| crystal | case | theory | remark | result |
|---|---|---|---|---|
| Al-terminated Al3Ta(110) slab with Sn substituted at one Al site 5.3 Å below the surface | - | r2SCAN+rVV10 on rescaled rev-vdW-DF2 geometries | the same calculation in rev-vdW-DF2 missed its lab check on pure metals | substitution energy referenced to solid α-Sn and solid Al 1.13 eV |
| F in place of one Ru atom in the top plane of the Ru(10-10) surface | F relaxes off the site | BEEF-vdW on rescaled rev-vdW-DF2 geometries | the same calculation in rev-vdW-DF2 missed its lab check on pure metals | F_Ru defect formation energy with chemical potentials fixed by gas-phase HF minus ½ H2 for F and the elemental solid for Ru 0.32 eV; impurity segregation energy, E(this site) − E(same site type 4.6 Å deep) -4.01 eV |
| unmodified copper (100) | ordered monolayer of the thiol C2H6S (R-SH → RS* + ½ H2, R = ethyl) | r2SCAN+rVV10 on rev-vdW-DF2 geometries | this kind of calculation missed its lab check; without the metal adatoms that real thiolates bind | surface coverage that minimizes the energy per molecule (out of 3.94, 4.51 and 5.26) 3.94 molecules/nm² |
| single Ca adatom on a free-standing pristine 1H-WS2 monolayer | at the transition state for passing through | r2SCAN+rVV10 | - | E_def(sheet) 8.73 eV |
| thiophene adsorbed on bare RuO2(110) | coverage 0.85 per nm², intact | vdW-DF2 | the same calculation in r2SCAN+rVV10 missed its lab check | adsorption energy E_ads (negative = exothermic) -1.14 eV |
| monoclinic HfO2 | carbon interstitial (C_i), charge +4, C1 symmetry, local vibrational mode: the 4th highest of 4, mostly of atoms other than the defect's C | DFT-r2SCAN | its lab check passed, but had no case like this; the structure may be metastable in r2SCAN | ¹²C→¹³C isotope shift of the harmonic frequency for the defect's C atom -1.5 cm-1 |
| rutile TiO2 | (100) film strained 50% of the way to the lattice of IrO2, space group P42nm, the ideal rutile cell's axes | DFT (LDA) | the same calculation in PBEsol on the r2SCAN+rVV10 structure missed its lab check; functionals give different space groups | high-frequency dielectric constant along a 7.61; electronic dielectric constant ε∞ along b 7.59; ε^∞_cc 8.42 |
| 4H-SiC | zinc incorporated on the carbon sublattice (Zn_C), 4H polytype, hexagonal (h) C site, neutral, 2 unpaired electrons, 1e20 defects/cm³ | HSE06 (partly with r2SCAN force constants) + T-matrix and Boltzmann transport | the same calculation in r2SCAN missed its lab check; leaves out scattering by the defect's spin or reorientation; may not be converged in the phonon mesh; from a small supercell, whose images affect the defect strongly | κL (⊥ c, 300 K) 142 W/(m K); c-axis lattice thermal conductivity κL at 300 K 130 W/(m K) |
| amorphous SiO2 on amorphous InGaZnO4 | model's only In atom bonded to seven O in the amorphous InGaZnO4 in a stack | PBEsol on HSE06 geometries | atoms' shifts narrowly missed their lab check; one small model of the interface | In 3d initial-state CLS with respect to the average line position in the a-InGaZnO4 interior 0.01 eV |
| amorphous In-Ga-Zn oxide (In:Ga:Zn = 4:2:3) | O atom (bonded to 3 In and 1 Zn at 1.92 to 2.24 Å), defect-free, quenched sample 3 | DFT-r2SCAN | such values missed their lab check; a learned potential made the glass | ¹⁷O quadrupole coupling constant (C_Q) 2.74 MHz; EFG asymmetry parameter η 0.62 |
| SiMe3Cl adsorbed on Si(100)-(2×1), with one NH2 and one H on each dimer, and every NH2 on the same side of the row | coverage 0.85 per nm², intact | r2SCAN+rVV10 | - | surface deformation energy 0.02 eV; E_def(adsorbate) 0.01 eV; interaction energy between the deformed adsorbate and the deformed surface -0.45 eV; dispersion component of the adsorption energy from the nonlocal correlation functional -0.25 eV |
| the gas-phase oxidative addition Rh(CH2CHCH2)(CO) + CH3CH2I → Rh(CH2CHCH2)(C2H5)I(CO) | - | transition-state theory with Eckart tunneling on r2SCAN-D4//ωB97X-D3(BJ) | the same calculation in ωB97M-V missed its lab check on rates; overstated, as the saddle lies below the reactants; may be far slower at low pressure; backside and radical paths weren't searched | decadic logarithm of the reaction rate constant in cm³ per molecule per second at 100 °C in the high-pressure limit -9.6; decadic logarithm of the reaction rate constant in cm³ per molecule per second at 200 °C in the high-pressure limit -10.2; decadic logarithm of the reaction rate constant in cm³ per molecule per second at 300 °C in the high-pressure limit -11.0; decadic logarithm of the reaction rate constant in cm³ per molecule per second at 400 °C in the high-pressure limit -11.7 |
| SiF(a) → F(a) + Si(a) dissociation step on the Mo(111) facet | - | harmonic transition-state theory on r2SCAN+rVV10//rev-vdW-DF2 | the same calculation in rev-vdW-DF2 missed its lab check on barriers | lg(k_fwd/s⁻¹) at 200 °C 10.6; lg(k_fwd/s⁻¹) at 300 °C 10.9; lg(k_fwd/s⁻¹) at 400 °C 11.1; lg(k_rev/s⁻¹) at 300 °C, site-normalised, unit coverages 6.5 |
| amorphous Ru60W15N25 (a-Ru60W15N25) | melt-quenched | r2SCAN on PBEsol geometries | a learned potential made the glass | Ru share of the Fermi-level PDOS (approx.) 85 %; W share of the Fermi-level PDOS (approx.) 11 %; N share of the Fermi-level PDOS (approx.) 4 % |
| a-SiCN:H with 21 at.% H (modeled as Si46N32C26H28) | one Ar atom, at one cell's bottleneck, in a ring of 6 Si, 3 C and 3 N atoms, centred 0.64 Å from the nearest atom of the undisturbed glass, closest contact Ar to H 2.30 Å, at the transition state | r2SCAN+rVV10 | the glass is a bond-switching model; bonds of the glass change | harmonic vibrational frequency of the guest's highest mode with the glass atoms frozen 350 cm-1; 2nd highest harmonic eigenfrequency of the guest with the glass immobilised 230 cm-1 |
| H interstitial in an amorphous Ga-Zn mixed oxide (Ga:Zn = 5:1 by moles of metal) | 174-atom sample no. 6, Fermi level at the conduction band minimum, against ½H2 | DFT-HSE06 | a learned potential made the glass; not checked against measurements | site-minimum formation energy, charge +1 -0.82 eV; formation energy at the most stable site in charge state -1 (hydride only at charge -1) 0.12 eV |